Calculated properties

compound; space group; case; functional; remark; planar fault energy [mJ/m²]
TiAl; P4/mmm; superlattice intrinsic stacking fault (SISF) on (111), fault vector 1/6[112̄], 3% compressive strain normal to the plane, including work against the constant stress; LDA on r2SCAN geometries; the same calculation in r2SCAN missed its lab check; 132
AlN; P6₃mc; intrinsic I_2 fault on the (0001) plane, p-type, carrier concentration 10×10²⁰ cm⁻³; PBEsol on r2SCAN geometries; not checked against measurements; 192